Computed values

r2SCAN+rVV10 run on AlMe3 adsorbed on bare Si(100), with buckled dimers (p(2×2)), coverage 0.85 per nm², reacted: split into AlC2H6 (on Si) and CH3 (on Si), 1 Al-C bond opened finished: shortest bond from adsorbate Al to surface Si = 2.58 Å, shortest bond from adsorbate C to surface Si = 1.89 Å
vdW-DF2 run on AlCl3 on clean NiSi(010) (Pnma setting, b the shortest axis), coverage 0.89 per nm², intact (remark: the thin slab distorts; the surface is metastable, as it has a lower form) finished: shortest bond from adsorbate Al to surface Si = 2.48 Å